According to rev-vdW-DF2//r2SCAN+rVV10, the etch step F2(g) → F (on a further Si and a further Ge) + F (on a further Si), with the surface's Si-Ge parted (the first reaction of F2 near the Si-Ge dimer bond of (*GeF)(*Si)2SiF) on (100) surface of Si0.5Ge0.5 in the 2×1 reconstruction with one F at each end of every dimer (near the site: one Ge that starts bonded to F at 1.75, Si at 2.40, Si at 2.47 and Ge at 2.44 Å, 1.22 nm² cell) (remark: r2SCAN+rVV10 missed its lab check on barriers; another bond may react more easily; one random arrangement of the alloy) has a forward barrier from the adsorbed state of 0.01 eV, a transition state energy ETS referenced to the free reactants of -0.14 eV, a reverse activation energy of 5.25 eV and an overall activation energy (maximum energy increase from any state to any subsequent state) of 0.01 eV. According to HISS, an O interstitial near where Al2SiO5 meets the (0001) face of GaN (5.4 Å into the GaN from interface 2, the N face, (000-1), of GaN against Al2SiO5, bonded to 4 Ga at charge +2, bonded to 3 Ga at charge -2) (remark: one site in one model; shallow levels aren't counted; includes a wider rearrangement of the stack; the defect moves or rebonds away from this site) has an equilibrium charge state with EF = E_VBM of GaN of 2 e and a lowest-energy charge state with the Fermi level at the GaN CBM of -2 e. According to RPBE on rescaled r2SCAN geometries, a free-standing 0.97 nm diameter [110] nanowire of Al3Hf in I4/mmm (D022 structure, 24 atoms per repeat, as Al18Hf6) (remark: not checked against measurements) has a formation energy per atom relative to the parent bulk crystal at 0 K of 0.702 eV per atom and a (E − E_bulk)/A at 0 K (A the nominal surface area) of 1.56 J m-2. At the PBEsol level, a monolayer of SnS-type SnSiS2 whose upper sublayer holds Si and S and whose lower sublayer holds Sn and S (in a form that is relaxed from a start with the two planes slid opposite ways, and the metals close together between the chalcogens, on the polar form's lattice) (remark: not checked against measurements; the gap closes away from the polar form, so it's sensitive to the k-mesh) shows an energy relative to the polar phase of -307.82 meV per 4-atom cell. At the rev-vdW-DF2 level, the reaction Ti(CH3)Cp2* → TiCp2* + CH3* on N/Ti-terminated TiN(100) (remark: the barrier may be far too high, as the path may not begin at the reactant's lowest pose) shows a breaking Ti-C bond distance at the TS of 3.80 Å, an imaginary frequency of the transition state (magnitude, rigid slab) of 190 cm^-1, a Bader charge on the adsorbate in the transition state (net) of -0.33 e and a ZPE correction to Ea,fwd of 0.05 eV. According to optB88-vdW//rev-vdW-DF2, Rh(cyclo[C(CHCH3)CHCHCHCH])(cod) adsorbed on Rh(211) (cod: 1,5-cyclooctadiene) (remark: the same calculation in rev-vdW-DF2 missed its lab check; a bond is so stretched that an adsorbate may be little more than its pieces; an adsorbate's ring lies on the surface, and has nearly left its metal; some starts fell apart, so it may be short-lived) has a formation energy relative to Rh(s), CH4(g) and H2(g) of 11.27 eV. According to r2SCAN+rVV10, a C atom (bonded to 3 H and O) of intact adsorbed MeOH on hydroxylated hexagonal La2O3(0001), with 10.0 OH per nm² (coverage 0.83 per nm²) (remark: one of several forms of this termination; the surface is metastable, as it has a lower form; a bond of the surface opens) has a shortest C–H bond length of 1.09 Å, a d_max(C–H) of 1.10 Å, a r(C-O) of 1.42 Å and a Δz above the uppermost heavy atom of the adsorbate-free surface of 1.3 Å. At the transition-state theory on r2SCAN+rVV10 level, the reaction Ta-O-H* + GaMe3 → Ta-O-GaMe2* + CH4 (next cycle's ligand exchange; following O-H* + TaCl5 → O-TaCl4* + HCl and then O-TaCl4* + H2O → O-TaCl3(OH)* + HCl and then O-TaCl3(OH)* + H2O → O-TaCl2(OH)2* + HCl and then O-TaCl2(OH)2* + H2O → O-TaCl(OH)3* + HCl and then O-TaCl(OH)3* + H2O → O-Ta(OH)4* + HCl; the grafted Ta is bonded to one O and one OH of the surface) on (101)-oriented alpha-cristobalite SiO2 with a silanol number of 4.9 OH/nm2 (all single silanols) (1.63 nm² cell) (remark: this method missed its lab check on barriers; other bonds change too) shows a lg(k/s⁻¹) for passage over the barrier from the adsorbed state at 400 °C of 7.5. At the r2SCAN+rVV10 level, Co/Cu(2 ML)/Ru(0001) (single adatom, pseudomorphic film) (remark: the added element's arrangement is assumed) shows an energy change for site exchange with a surface atom of -0.181 eV. According to r²SCAN, an O atom (bonded to 1 In and 2 Ga; 2.43 Å from the defect) at an O vacancy holding two H (charge +2; as one H on metal and a hydroxyl; the missing O was bonded to 3 Ga; nearest metals Ga at 1.8 Å, Ga at 2.3 Å, Ga at 2.7 Å, Ga at 3.0 Å and Ga at 3.0 Å) in amorphous In-Ga oxide (In:Ga = 1:2) (remark: such values missed their lab check; a learned potential made the glass) has a ¹⁷O quadrupole coupling C_Q (eQV_zz/h) of 5.91 MHz and an EFG asymmetry parameter η of 0.55. At the PBEsol level, the band of the rock of CH3 bonded to Si (the 2nd highest in wavenumber of 3 such; 2 modes per cell) at the reacting site before the step O-SiMe3* + AlMe3 → O-AlMe2* + SiMe4 (earlier: SiMe3(NMe2) binds at O-H and loses NMe2 as HNMe2) on surface-hydroxylated α-Al2O3(0001) with bridge-bonded OH at an areal density of 15.3 nm⁻² (1.4 nm² cell) (remark: not checked against measurements) shows an infrared band strength per cell for out-of-plane polarisation of 4.3 km/mol. At the r²SCAN level, scandium trialuminide in Pm-3m (L12 structure, in biaxial tension in (111), equal strains in the plane, free along its normal) (remark: past the first instability in r2SCAN) shows a change in volume when biaxially strained by 24% of 38.6 % and a change in volume when biaxially strained by 26% of 41.1 %. According to r2SCAN molecular dynamics, one impact of a neutral 50 eV Ar atom on hydroxylated monoclinic HfO2(-111), with 2.3 terminal OH and 2.3 bridging OH per nm², after 4.6 exchanges per nm² of OH for F (incident along the normal, aimed at a point 0.1 Å from the highest Hf atom, on a line that passes 1.88 Å from F 0.6 Å above the top and 0.10 Å from Hf 0.4 Å below the top, slab at 0 K, depths below the host's highest atom, negative above it) (remark: the pseudopotentials make the closest collision's repulsion too high; one trajectory, not a mean) has an instantaneous depth of the bombarding particle 26.8 fs into the trajectory of -1.08 Å, an instantaneous depth of the bombarding particle 33.7 fs into the trajectory of -1.74 Å, an instantaneous depth of the bombarding particle 40.1 fs into the trajectory of -2.39 Å and an instantaneous depth of the bombarding particle 46.4 fs into the trajectory of -3.03 Å. According to PBEsol ΔSCF on r2SCAN+rVV10 geometries, a C atom (bonded to 3 H and Pt; one of 2 alike) of intact adsorbed Pt(MeCp)Me3 on bare RuAl(110) surface (coverage 1.00 per nm²) (remark: its lab check passed, but had no case like this; partly dissociated, with a bond stretched by over 18%; at best metastable, as a reacted form is lower) has a C 1s binding energy (referenced to the Fermi level, calibrated to one measured line) of 283.33 eV. According to HSE06 on r2SCAN geometries, C on Ge's site at the perfect screw dislocation in Ge in Fd-3m (Burgers vector 1/2⟨110⟩, line along ⟨110⟩, core structure: glide set, reconstructed with a double period, one defect per 16.1 Å of line) (remark: the same calculation in r2SCAN missed its lab check in Si; an electronic state is unsure) has a defect–dislocation interaction energy, attraction counted as positive, Fermi energy 0.17 eV above the valence band edge of 0.28 eV and a defect–dislocation interaction energy, attraction counted as positive, Fermi energy 0.42 eV above the valence band edge of 0.28 eV. According to r2SCAN+rVV10, Pca2₁ ZrO2 with 6.25% Nd on cation sites, compensated by vacancies on 1.56% of O sites ((111) film at +2% biaxial strain, one quasi-random Zr30Nd2O63 cell) has a cell volume per cation of 35.20 Å³, a ⟨δ_polar⟩ of the anions from fluorite sites of 0.246 Å and an average in-plane stress (positive = tensile, negative = compressive) of 5.7 GPa. According to PBEsol, Mg substituting for Al at the Σ3 (112)[1-10] symmetric tilt grain boundary in RhAl with the CsCl structure (one solute atom per 0.87 nm²) (remark: not checked against measurements) has a minimum segregation energy over all sites, relative to a substitutional site in bulk RhAl (negative if bound) of 0.07 eV. According to rev-vdW-DF2//r2SCAN+rVV10, the reaction 1/2 H2(g) → H(surface) on initially bare Ag(111), after adsorbing 20.8 H per nm² (0.86 nm² cell) (remark: r2SCAN+rVV10 missed its lab check; a rebuilt layer, which a real surface needn't reach) has an average reaction energy from zero to this coverage of 0.36 eV and a mean differential reaction energy over the coverage step from 13.9 per nm² to this coverage of 0.55 eV. At the transition-state theory on RPBE//r2SCAN+rVV10 level, the etch step (*Si)2(*SiH)Si(OCH3) + HCl(g) → (*Si)2SiCl(OCH3) + *SiH2 (HCl breaking the Si-Si dimer bond) on Si(100)-2×1 with the dangling bond of every dimer atom saturated by one H (1.18 nm² cell) (remark: r2SCAN+rVV10 missed its lab check on barriers) shows a log10 of the reaction rate per free site in s⁻¹ from the gas phase at 1 Torr and 25 °C of -19.9, a log10 of the reaction rate per free site in s⁻¹ from the gas phase at 1 Torr and 250 °C of -10.1 and a log10 of the reaction rate per free site in s⁻¹ from the gas phase at 1 Torr and 600 °C of -4.7. According to r2SCAN+rVV10//rev-vdW-DF2, the reaction N2H4* → 2 NH2* on Ir(111) precovered with 7.8 F per nm² (1.03 nm² cell) (remark: the same calculation in rev-vdW-DF2 missed its lab check on clean surfaces' barriers) has an ETS − EIS, with the adsorbed reactant as initial state of 0.92 eV, a reverse barrier referenced to the products adsorbed separately of 1.02 eV and a transition-state energy relative to that on the clean surface, both referenced to the gas phase of -1.74 eV. At the binary-encounter-Bethe (BEB) theory on G0W0 levels//ωB97X-D3(BJ) level, gaseous S(OH)(OiPr) (name: hydroxo(isopropoxo)sulfur) (remark: not checked against measurements) shows a total electron-impact ionization cross section Q_ion(10 eV) of 0.192 Å², a total electron-impact ionization cross section Q_ion(12 eV) of 0.626 Å², a total electron-impact ionization cross section Q_ion(15 eV) of 1.96 Å², a total electron-impact ionization cross section Q_ion(20 eV) of 5.26 Å², a total electron-impact ionization cross section Q_ion(30 eV) of 10.3 Å² and a total electron-impact ionization cross section Q_ion(50 eV) of 14.7 Å². According to ωB97M-V//ωB97X-D3(BJ), gaseous Rh(N(CH3)2)F5 (remark: spin-contaminated) has a ground-state spin multiplicity (2S+1) of 2. At the r2SCAN-D4/SMD//B3LYP-D4 level, the aqueous reaction HF + Se(GeH3)(GeH2OH) → SeH(GeH3) + GeH2F(OH) (undissociated molecules at 1 mol/L in pure water, no explicit solvent) (remark: checked against only a few measurements; the continuum hydrates HF too weakly) shows a free-energy change ΔG from reactants to products at 25 °C of -14.9 kJ/mol. According to TASK on r2SCAN geometries, Ti-doped GaN (P63mc, 2.78% of Ga sites substituted, 1.2×10²¹ cm⁻³) (periodic array of neutral dopants, at the undoped r2SCAN lattice, site symmetry m, no spin-orbit coupling) (remark: not checked against measurements; another form is close in energy, and other methods may prefer it; one dopant per cell can't show mixed charge states; dopant states pin the Fermi level, so the carrier count is an estimate) has a free-electron density normalized to the dopant density (n/N_dop) of 0.06. According to r2SCAN+rVV10, a parallel bilayer of GaSe-type AlS in AbbA AbbA stacking (sites lettered from the bottom, anions in capitals) (remark: not checked against measurements) has a relative stacking energy (AbbA BccB set to zero) of 55.95 meV per unit cell and a vdW gap d_vdW (atomic plane to atomic plane) of 3.842 Å. According to HSE06 ΔSCF, a C atom (bonded to 4 Si at 1.83 to 1.90 Å; 2.2 Å from the defect's centre; 4.0 Å into the 4H-SiC from the interface at the Si face (0001) of 4H-SiC) at interstitial H (charge -1; 2.5 Å into the 4H-SiC from the interface at the Si face (0001) of 4H-SiC) in a stack of nitrided SiO2/4H-SiC (polar faces) (remark: atoms' shifts narrowly missed their lab check; one small model of the interface) has a C 1s binding energy shift with respect to the average in the interior of defect-free 4H-SiC of -0.97 eV. According to r²SCAN, a Si dangling bond (backed by one Ge, one O and one Si) with added NH2 near the interface of HfO2/SiO2 on Si0.5Ge0.5(001) strained to Si (0.6 Å into the Si0.5Ge0.5 from interface 1, the upper (001) face of Si0.5Ge0.5 against SiO2) (remark: one site in one model; shallow levels aren't counted; a lower structure may be missing) has a stable charge from the valence band maximum to the conduction band minimum of Si0.5Ge0.5 of 0.00 e. According to RPBE//rev-vdW-DF2, the elementary step Si3H8* → SiH3SiH2SiH2* + H* on NiSi(111) (Ni/Si termination, Cl precoverage 6.9 nm⁻²) (1.16 nm² cell) (remark: the layer rearranges into a higher form than its reference, and a lower one may exist) has a reverse barrier referenced to the products adsorbed separately of 0.46 eV. At the HSE06 (relaxed in HSE06) level, self-trapped holes (a peroxide at charge +2) in amorphous In-Zn oxide (In:Zn = 5:1) (on atoms within a few Å of an O site at the top of the valence band, originally bonded to In at 2.16 Å, In at 2.16 Å, In at 2.25 Å, In at 2.49 Å, Fermi level at the conduction band minimum, against the perfect film) (remark: a learned potential made the glass; not checked against measurements, and a related check on crystals missed; one site in one model) shows a ΔEf (charge +2) of 2.25 eV and a ΔEf (charge +1) of 1.38 eV. At the optB86b-vdW on r2SCAN geometries level, rhodium replacing tantalum (Rh_Ta) in tantalum disilicide in P6222 (rich limits set by the pure elements or spontaneous vacancies, ignoring other compounds) (remark: not checked against measurements) shows a Rh impurity formation energy in the Ta-rich limit, referenced to bulk Rh of 0.94 eV and a Rh impurity formation energy in the Si-rich limit, referenced to bulk Rh of -0.42 eV. According to LAK on r2SCAN geometries, a Ga atom (bonded to 4 O; 3.87 Å from the defect) at an O vacancy holding one H (charge -1; as H on metal; the missing O was bonded to 3 Ga; nearest metals Ga at 1.7 Å, Ga at 1.8 Å, Ga at 2.2 Å, In at 3.2 Å and Ga at 3.4 Å) in amorphous InGaO_x (In/Ga = 1/5) (remark: such values missed their lab check; a learned potential made the glass; metals trap two of the electrons, and in HSE06 such forms are almost never as stable as charge +1) has a ⁷¹Ga QCC (C_Q) of 20.4 MHz. At the PBE0-D3(BJ)//ωB97X-D3(BJ) level, the gas-phase dissociation PdCpH → PdCp + H (remark: not checked against measurements; a structure keeps a stray imaginary mode) shows a bond cleavage energy at 0 K of 2.38 eV.